First-principles data

A Si interstitial (Si_i) in zinc-blende SiGe (chemically ordered alloy, defect charge -1, total spin 1/2, approximate point group C1) was studied in HSE (remark: the state is in doubt; probably depends on the cell's size), where its total spin-up minus spin-down population of the Ge atoms equals 0.48 electrons and its total spin-up minus spin-down population of the Si atoms equals 0.52 electrons.